AlHg2AgS4 [I-42m] / PET-OMat-S (machine-learned potential) / softest optical mode frequency at q = 0 (negative if unstable) 29.38 cm⁻¹
PbSn4Se5 [I4/m] / PET-OMat-S (machine-learned potential) / softest optical mode frequency at q = 0 (negative if unstable) -39.11 cm⁻¹
NbAl3O7 [Pnma] / DFT-PBEsol / softest optical mode frequency at q = 0 (negative if unstable) -49.39 cm⁻¹ / one-third of the trace of the high-frequency dielectric tensor 3.772 / directionally averaged long-wavelength refractive index 1.942
Rh4La3Si4 [Immm] / PET-OMAD-S (machine-learned potential) / softest optical mode frequency at q = 0 (negative if unstable) 41.43 cm⁻¹
Ag2SiTe3 [Imm2] / DFT-PBEsol / softest optical mode frequency at q = 0 (negative if unstable) 25.87 cm⁻¹
Co3IrY2 [R-3m] / PET-OMat-S (machine-learned potential) / softest optical mode frequency at q = 0 (negative if unstable) 90.09 cm⁻¹
Hf2PbSr3O9 [P-3m1] / DFT-PBEsol / softest optical mode frequency at q = 0 (negative if unstable) -146.7 cm⁻¹ / lowest photon energy hν with α ≥ 10 μm⁻¹ 3.833 eV / optical reflectance for 589 nm light 14.78 % / refractive index at 589 nm 2.249 / extinction coefficient k at 589 nm 0.000 / refractive index at 193 nm 2.576
Zr2Pt3 [Cmcm] / PET-MAD-S 1.6 (machine-learned potential) / softest optical mode frequency at q = 0 (negative if unstable) 49.22 cm⁻¹
chlorine [Cmce], at 6 GPa / HSE06+D3 / softest optical mode frequency at q = 0 (negative if unstable) 65.12 cm⁻¹
Sc3Ag2Hg [P4/mmm] / DFT-PBEsol / softest optical mode frequency at q = 0 (negative if unstable) 64.54 cm⁻¹
AlNaAsH [P63mc] / DFT-PBEsol / softest optical mode frequency at q = 0 (negative if unstable) 58.42 cm⁻¹
AgZn2GaO4 [I-42m] / SevenNet-0 (machine-learned potential) / softest optical mode frequency at q = 0 (negative if unstable) 66.57 cm⁻¹
ordered Ba0.25Ca0.75Te [Cmmm] / DFT-PBEsol / softest optical mode frequency at q = 0 (negative if unstable) 48.51 cm⁻¹
ordered Zr2CTe0.5Se0.5 [P-6m2] / SevenNet-l3i5 (machine-learned potential) / softest optical mode frequency at q = 0 (negative if unstable) 65.06 cm⁻¹
K2GeBr4 [I4/mmm] / DFT-PBEsol / softest optical mode frequency at q = 0 (negative if unstable) -25.96 cm⁻¹
Ni2PbBr6 [P-31m] / DFT (LDA) / softest optical mode frequency at q = 0 (negative if unstable) 18.74 cm⁻¹